Computed values

When Y substituting for Mo (12-fold site) in Mo3B2 in No. 127 (x_Y = 8.33%) is calculated with SCAN+rVV10, the DOS near E_F (about ±0.4 eV) is 0.488 states/eV per atom.
We ran r2SCAN+D3(BJ) on a neutral Te-on-Ti antisite (9-fold site) in Ti3Te2 in I4/mmm (45-atom cell) and found that its DOS near E_F (about ±0.4 eV) is 0.703 states/eV per atom.